Ga4O3(BO3)2 (C2/m): calculated and measured properties

### Band gap
| source | value | notes |
|---|---|---|
| HSE | 5.32 eV | calculated |
| r²SCAN | 4.12 eV | calculated |
| lab | 4.46 eV | powder, hydrothermal synthesis |